Within DFT (r2SCAN), NbPd2Pt intermetallic in Pmn2_1 is found to have an incompressibility of 234 GPa.
Within DFT (r2SCAN), sodium barium bismuth selenide (NaBa2BiSe) in P6_3/mmc is found to have an incompressibility of 29 GPa.
Within DFT (r2SCAN), TiTaMo intermetallic in Cm is found to have an incompressibility of 176 GPa.
Within r2SCAN+rVV10, rubidium cadmium zinc oxide (Rb2CdZn5O7) in Pmn2_1 is found to have an incompressibility of 100 GPa.
YPd4Cu intermetallic in I4/mmm was studied in DFT (r2SCAN), where its incompressibility equals 146 GPa.
Within DFT (r2SCAN), magnesium platinum scandium telluride (MgPtSc8Te8) in R-3 is found to have an incompressibility of 56 GPa.
Within DFT (r2SCAN), nickel iridium oxide (Ni3IrO6) in R3 is found to have an incompressibility of 192 GPa.
thallium lead chloride (TlPb2Cl5) in P2_1/c was studied in r2SCAN+rVV10, where its incompressibility equals 31 GPa.
lithium lanthanum nitride (Li3LaN2) in Ia-3 was studied in DFT (r2SCAN), where its incompressibility equals 71 GPa.
GaSCl in P3m1 was studied in r2SCAN+D4, where its incompressibility equals 28 GPa.
FeAcGe2O7 in P3_121 was studied in r2SCAN+U, where its incompressibility equals 91 GPa.
Os3Zr3BP2 in P-62m was studied in DFT (PBEsol), where its incompressibility equals 250 GPa.
Within DFT (r2SCAN), WAl12 in P3 is found to have an incompressibility of 111 GPa.
Within DFT (r2SCAN), Mn3Ir5 intermetallic in Cmmm is found to have an incompressibility of 248 GPa.
Within DFT (r2SCAN), LiFeIr2 in Fm-3m is found to have an incompressibility of 210 GPa.
Sc4KAs3Te2 in P6_3/mmc was studied in DFT (r2SCAN), where its incompressibility equals 59 GPa.